Simulation summary

PBE+D3(BJ) predicts that a two-dimensional structure of Bi2MnTe4 (bilayer, 0° twist, Te over deeper-lying Te) has a CBM depth below vacuum of 4.09 eV.

PBE+D3(BJ) predicts that a two-dimensional structure of calcium dichloride (CaCl2) (double layer, interlayer rotation 180°, Cl–Cl eclipsed across the interface) has a unit-cell parameter a of 4.066 Å, an average nearest-neighbor distance of 2.742 Å, a separation of the outermost nuclei along the surface normal of 9.337 Å and a centre-to-centre interlayer spacing of 6.498 Å.